Simulation summary

| Formula | Space group | Case | Theory | Work function φ [eV] |
|---|---|---|---|---|
| tetragonal CrCuSrAs<sub>2</sub> | I-4m2 | (100)-oriented surface, 6.0 Å thick film | DFT-PBEsol | 3.65 |